Within r2SCAN, Ti3P2Te3 [P-62m] (remark: doubtful: it includes the strain energy of another functional's geometry) is found to have a heat of formation of -0.35 eV/atom.
Within r²SCAN+D3(BJ), AlScO3 [Cm, No. 8] (remark: doubtful: it includes the strain energy of another functional's geometry) is found to have a heat of formation of -3.48 eV/atom.
Within revTPSS, GaBAs2 [R3m, No. 160] (remark: doubtful: it includes the strain energy of another functional's geometry) is found to have a heat of formation of 0.06 eV/atom.
Within PBE, MoMnTaP3 [R3, No. 146] is found to have a heat of formation of -0.59 eV/atom.
Within rev-vdW-DF2, WSnSe4 [P2/m, No. 10] is found to have a heat of formation of -0.28 eV/atom.
Sr3Nb2HfO9 [P-3m1] was studied in SevenNet-l3i5 (machine-learned potential), where its heat of formation equals -2.93 eV/atom.
Within PBEsol, TiSi4C5 [P3m1, No. 156] is found to have a heat of formation of -0.19 eV/atom.
TiScLa2O6 [Fm-3m, No. 225] was studied in LDA (remark: doubtful: it includes the strain energy of another functional's geometry), where its heat of formation equals -3.66 eV/atom.
Within r²SCAN+rVV10, PbSi2C2Sn [Imm2, No. 44] (remark: doubtful: it includes the strain energy of another functional's geometry) is found to have a heat of formation of 0.28 eV/atom.
AlScSb2 [P3m1, No. 156] was studied in PET-OMat-S (machine-learned potential), where its heat of formation equals -0.25 eV/atom.
Al8V4Y [I4/mmm, No. 139] was studied in PBE, where its heat of formation equals -0.26 eV/atom.
zinc-blende VN [F-43m, No. 216] was studied in r2SCAN, where its heat of formation equals -1.03 eV/atom. Experimentally, VN (Fm-3m) has a formation enthalpy of -217 kJ/mol (298 K).